{"compound": "Bi2O3 (bismuth oxide)", "space_group": "P-3m1, #164", "system": "at 3 GPa", "method": "PBE0@PBE", "calculated smallest direct gap [eV]": 3.103, "observed": "Bi2O3 (β, tetragonal, P-421c) at ambient pressure: band gap 2.58 eV"}